compound  space group  theory  result
ReZn5Al  Immm  r2SCAN  mass per unit volume 8.41 g cm⁻³; formation energy ΔE_cp relative to the most competing phases 44 meV per atom; cohesive energy E_c 2.73 eV atom⁻¹; D(E_F) 0.27 per eV per atom
Ni3In2Sb  P6/mmm  r2SCAN  bulk modulus B_0 118 GPa